{"compound": "am-HfO2 with a surface OH concentration of 6.7 per nm²", "system": "surface O atom (bonded to Hf, and to C of the adsorbate; accepting an H bond from O; 1.4 Å below the adsorbate-free surface's top heavy atom) beside reacted CF2 (turned into CHF2 (with H from the slab, on Hf and O)), areal coverage of 0.84 per square nanometer", "method": "HSE06 ΔSCF on r²SCAN+rVV10 geometries", "remark": "its lab check passed, but had no case like this; one small patch, and a learned potential made the glass; other products may be lower", "EB(O 1s) (adsorbate-free surface E_vac = 0, calibrated to one experimental line) [eV]": 536.46, "XPS chemical shift of O 1s from the substrate component [eV]": 2.11}
{"compound": "am-SiO2 with a surface OH concentration of 4.1 per nm²", "system": "surface O atom (bonded to H and Si, and to Zn of the adsorbate; donating an H bond to O; 1.2 Å below the adsorbate-free surface's top heavy atom) beside the adsorbed product of the step O-H* + O-ZnMe* → (O)2Zn* + CH4 (earlier: ZnMe2 binds at O-H and loses Me as CH4), areal coverage of 0.69 per square nanometer", "method": "r²SCAN ΔSCF on r²SCAN+rVV10 geometries", "remark": "its lab check passed, but had no case like this; one small patch, and a learned potential made the glass; the surface is metastable, as it has a lower form; the product may have lower forms", "EB(O 1s) (adsorbate-free surface E_vac = 0, calibrated to one experimental line) [eV]": 538.63, "XPS chemical shift of O 1s from the substrate component [eV]": 0.43, "initial-state term of ΔEB(O 1s) relative to the substrate line [eV]": 0.28, "O 1s final-state shift vs. the substrate line [eV]": 0.15}
{"compound": "bare w-ZnO(10-10)", "system": "surface O atom (bonded to 2 Zn, and to Mo of the adsorbate; level with the adsorbate-free surface's top heavy atom) beside intact adsorbed MoF6, areal coverage of 0.75 per square nanometer", "method": "HSE06 ΔSCF on r²SCAN+rVV10 geometries", "remark": "its lab check passed, but had no case like this; at best metastable, as a reacted form is lower; a bond of the surface opens; less sure, as electrons probably drifted into a level that the hole pulls down", "EB(O 1s) (adsorbate-free surface E_vac = 0, calibrated to one experimental line) [eV]": 536.91, "XPS chemical shift of O 1s from the substrate component [eV]": 1.54}